Calculated properties

When the (001) surface of Pb5Sn2Se7 (space group C2/m) (9.5 Å film) is calculated with MS0, the calculated E_g is 0.6 eV.
When Sr3IrN3 (space group P63/m) is calculated with rMS-RPBEl, the density of states within about 0.4 eV of the Fermi energy is 0.605 states/eV per atom.
When the (010) surface of BaSrGe2 (space group Pmc21) (18.8 Å film) is calculated with DFT (PBEsol), the E_surf is 0.7 J m-2.
We ran PET-OMat-S (machine-learned potential) on a neutral ruthenium-on-vanadium antisite defect (Ru_V) in tetragonal Sc4VRu5 (space group P4/mmm) (40 atoms per supercell, pure elements as reference) and found that its energy of formation is 1.7 eV.
We ran r²SCAN+D3(BJ) on substitutional titanium on the strontium site (Ti_Sr) in orthorhombic perovskite SrHfO3 (space group Pnma) (substituted fraction x = 1/8) and found that its total spin magnetic moment of the cell is 2 μ_B and its maximum atom-resolved spin moment is 1.492 μ_B.
We ran DFT (PBEsol) on a (10-10)-oriented hexagonal Y3NiIn2Ga3 surface (space group P-62m) (6.1 Å thick) and found that its calculated E_g is 0.0 eV.
We ran DFT (PBEsol) on a (100)-oriented tetragonal SnGeSi4 surface (space group I-4m2) (6.0 Å slab, dangling bonds saturated with H) and found that its excess energy per unit surface area vs. the bulk and free H2 molecules is 0.215 J m-2.
We ran r²SCAN+SOC on a (10-10)-oriented hexagonal BaPt2In surface (space group P63/mmc) (12.0 Å thick) (remark: doubtful: it includes the strain energy of another functional's geometry) and found that its E_surf is 1.2 J m-2.